Calculated properties

compound & space group & case & theory & remark & result \\
\hline
TbLiS2 & R-3m, no. 166 & (0001)-oriented surface & r2SCAN meta-GGA & 4f levels left out & ionization energy 5.00 eV \\
FeZrF6 & R-3 & - & r2SCAN meta-GGA & - & largest atom-resolved magnetic moment 3.45 μ_B; magnetisation μ_0M 0.00 T; FM stabilisation energy against the most favourable competing order -2 meV per magnetic atom \\
MnCd2Te3 & Imm2, no. 44 & - & r2SCAN meta-GGA & - & V/N 33.9 Å³/atom \\
BeZn3Se4 & I-42m, no. 121 & - & r2SCAN+rVV10 & - & magnetization M 0.00 Bohr magnetons per atom \\